At the r²SCAN+rVV10 level, Sc2TaB6 in P6/mmm shows a mass density of 6.51 g/cc, a ΔE vs. competing phases of -24 meV atom⁻¹, an E_coh of 7.04 eV per atom and a N(EF) of 0.17 per eV per atom.
At the r²SCAN level, Sc2FeGa8 in P4/mmm, No. 123 shows a mass density of 6.47 g/cc, a ΔE vs. competing phases of 5 meV atom⁻¹, an E_coh of 3.63 eV per atom and a N(EF) of 0.38 per eV per atom.
At the r²SCAN+rVV10 level, NaCuSe in P4/nmm, No. 129 shows a mass density of 5.02 g/cc, a ΔE vs. competing phases of 35 meV atom⁻¹ and an E_coh of 3.37 eV per atom.
According to r²SCAN, PuNi3-type PrNi3 has a mass density of 8.82 g/cc, a ΔE vs. competing phases of 5 meV atom⁻¹ and a N(EF) of 0.73 per eV per atom.
At the r²SCAN+rVV10 level, CdGaSbTe in I212121, No. 24 shows a mass density of 5.69 g/cc, a ΔE vs. competing phases of 77 meV atom⁻¹ and an E_coh of 2.70 eV per atom.
According to r²SCAN, Nb3Zn3N in Fd-3m, No. 227 has a mass density of 8.28 g/cc, a ΔE vs. competing phases of -34 meV atom⁻¹, an E_coh of 4.68 eV per atom and a N(EF) of 0.58 per eV per atom.
According to r²SCAN, Mg7Sc16CrO32 in P-43m, No. 215 has a mass density of 3.60 g/cc, a ΔE vs. competing phases of 70 meV atom⁻¹ and an E_coh of 6.55 eV per atom.
At the r²SCAN+rVV10 level, Ag2Zn(CO3)2 in R-3, No. 148 shows a mass density of 5.56 g/cc, a ΔE vs. competing phases of 37 meV atom⁻¹ and an E_coh of 4.86 eV per atom.
According to r²SCAN+rVV10, β-Li2TiO3 in C2/c, No. 15 has a mass density of 3.49 g/cc, a ΔE vs. competing phases of -64 meV atom⁻¹ and an E_coh of 5.69 eV per atom. When it is measured, the density is 3.46 g/cm³.
According to r²SCAN+rVV10, Bi2CuO4 in P4/ncc has a mass density of 8.78 g/cc, a ΔE vs. competing phases of -25 meV atom⁻¹ and an E_coh of 4.16 eV per atom. Experiment gives it a density of 8.64 g/cm³ (kusachiite, X-ray density).
At the r²SCAN+U level, V3BO6 in Pnma, No. 62 shows a mass density of 4.46 g/cc and a ΔE vs. competing phases of -3 meV atom⁻¹.
According to r²SCAN, BaMn2As2 in I4/mmm has a mass density of 5.64 g/cc, a ΔE vs. competing phases of -183 meV atom⁻¹ and an E_coh of 3.84 eV per atom.
At the r²SCAN level, AgHg2BS4 in Pmn21, No. 31 shows a mass density of 6.46 g/cc, a ΔE vs. competing phases of 29 meV atom⁻¹ and an E_coh of 3.00 eV per atom.
At the r²SCAN level, K3BiO4 in P2/c, No. 13 shows a mass density of 4.69 g/cc, a ΔE vs. competing phases of -44 meV atom⁻¹ and an E_coh of 3.46 eV per atom.
According to r²SCAN, TiVO4 in C2/m, No. 12 has a mass density of 4.40 g/cc, a ΔE vs. competing phases of 39 meV atom⁻¹ and an E_coh of 6.40 eV per atom.
According to r²SCAN, Zn7Pt(O2)8 in P-1, No. 2 (non-spin-polarized) has a mass density of 6.29 g/cc and an E_coh of 3.29 eV per atom.
At the r²SCAN level, HfPd12Sn3 in P4/mmm, No. 123 shows a mass density of 11.78 g/cc, a ΔE vs. competing phases of 0 meV atom⁻¹, an E_coh of 4.69 eV per atom and a N(EF) of 0.20 per eV per atom.
At the r²SCAN+U+rVV10 level, Ni7VO16 in P-3m1, No. 164 shows a mass density of 5.07 g/cc, a ΔE vs. competing phases of 225 meV atom⁻¹ and a N(EF) of 0.10 per eV per atom.
According to r²SCAN, Ag in Im-3m, No. 229 (non-spin-polarized) has a mass density of 10.29 g/cc, an E_coh of 2.84 eV per atom and a N(EF) of 0.271 per eV per atom. As measured, Ag (Fm-3m) has a density of 10.5 g/cm³ (bulk). As measured, Ag (fcc, Fm-3m) has a cohesive energy of 284.6 kJ/mol, or 2.95 eV per atom.
According to r²SCAN, Ti3Al3C5 in P63/mmc, No. 194 has a mass density of 4.04 g/cc, a ΔE vs. competing phases of 35 meV atom⁻¹, an E_coh of 6.31 eV per atom and a N(EF) of 0.11 per eV per atom.
At the r²SCAN+rVV10 level, CsYZnTe3 in Cmcm, No. 63 shows a mass density of 5.21 g/cc, a ΔE vs. competing phases of -20 meV atom⁻¹ and an E_coh of 3.70 eV per atom. Measurements on CsYZnTe3 (Cmcm) find a density of 5.229 g/cm³ (orthorhombic, 153 K, calculated from X-ray cell).
At the r²SCAN level, Ti7Al3C9 in P63/mmc, No. 194 (non-spin-polarized) shows a mass density of 4.39 g/cc, an E_coh of 6.64 eV per atom and a N(EF) of 0.104 per eV per atom.
At the r²SCAN level, Li2Co3B2 in Pbam, No. 55 shows a mass density of 5.62 g/cc, a ΔE vs. competing phases of 33 meV atom⁻¹, an E_coh of 4.38 eV per atom and a N(EF) of 0.27 per eV per atom.
According to r²SCAN, TbPd5Sn in P4/mmm, No. 123 has a mass density of 10.69 g/cc, a ΔE vs. competing phases of 19 meV atom⁻¹ and a N(EF) of 0.17 per eV per atom.
According to r²SCAN+rVV10, Pt2CdSb in Pbcm, No. 57 has a mass density of 12.87 g/cc, a ΔE vs. competing phases of 13 meV atom⁻¹, an E_coh of 4.46 eV per atom and a N(EF) of 0.31 per eV per atom.
According to r²SCAN, MgZn4Se5 in I-4, No. 82 has a mass density of 4.83 g/cc, a ΔE vs. competing phases of 8 meV atom⁻¹ and an E_coh of 2.99 eV per atom.
According to r²SCAN, Bi6MoO12 in R-3, No. 148 (non-spin-polarized) has a mass density of 8.75 g/cc and an E_coh of 4.29 eV per atom.
According to vdW-DF-cx, ZrSe2 in P-3m1 has a mass density of 5.61 g/cc and a ΔE vs. competing phases of -74 meV atom⁻¹. When it is measured, the density is 5.48 g/cm³ (hexagonal).
According to r²SCAN, Fe5GaAl2 in I4/mmm, No. 139 has a mass density of 6.70 g/cc, a ΔE vs. competing phases of 35 meV atom⁻¹, an E_coh of 4.33 eV per atom and a N(EF) of 0.40 per eV per atom.
According to r²SCAN, KWTeO4F3 in P21/c, No. 14 (non-spin-polarized) has a mass density of 5.12 g/cc and an E_coh of 4.77 eV per atom.
At the r²SCANh level, Sr15PdGe16O48 in Imm2, No. 44 shows a mass density of 6.39 g/cc and a ΔE vs. competing phases of 111 meV atom⁻¹.
According to r²SCAN, Ho2ScSiSe2 in Immm has a mass density of 6.79 g/cc, a ΔE vs. competing phases of 27 meV atom⁻¹ and a N(EF) of 0.29 per eV per atom.